Simulation summary

r2SCAN on r2SCAN+rVV10 geometries predicts that a surface Ni atom (bonded to 4 Si, and to N of the adsorbate; 0.4 Å above the adsorbate-free surface's top heavy atom) beside intact adsorbed Ta(NMe2)5 on bare (010) surface of NiSi (space group Pnma, b < a and b < c) (coverage 0.44 per nm²) (remark: the thin slab distorts; the surface is metastable, as it has a lower form; at best metastable, as a reacted form is lower) has an initial-state Bader charge of Ni (no core hole) of -0.24 e and a QTAIM charge of Ni in the presence of the core hole, including the hole's charge of 0.08 e. DFT-r2SCAN gives an extra Ni atom in fluorosilicate glass (SiOF) with 7% F (charge +1, mean over cells' lowest sites) (remark: the glass is a bond-switching model) a Bader charge of Ni of 0.76 e and a total spin moment of the cell of 1 Bohr magnetons. DFT-r2SCAN predicts that a single interstitial Ni atom in a-SiOCN:H with 11% H (charge 0, mean over cells' lowest sites) (remark: the glass is a bond-switching model) has a Bader charge of Ni of -0.02 e and a total spin moment of the cell of 0.0 Bohr magnetons. DFT-r2SCAN gives Ni_i in amorphous AlN (charge 0, mean over cells) (remark: a learned potential made the glass) a Bader charge of Ni in the initial-state minimum before the hop of -0.30 e, a M_tot at the migration IS of 0.0 Bohr magnetons, a closest-atom distance from Ni at the starting site for migration of 1.82 Å and an elastic strain energy of the glass network at the start of migration of 1.02 eV. r2SCAN on r2SCAN+rVV10 geometries gives a Ni atom (bonded to 4 C, and to 2 Al and 2 Ru of the surface) of intact adsorbed NiCp2 on bare, unpassivated (110) RuAl (coverage 1.00 per nm²) (remark: partly dissociated, with a bond stretched by over 18%) an initial-state Bader charge of Ni (no core hole) of -0.22 e, a QTAIM charge of Ni in the presence of the core hole, including the hole's charge of 0.02 e and an adsorbate Bader electron gain in the core-hole state (overstates charge transfer) of 0.76.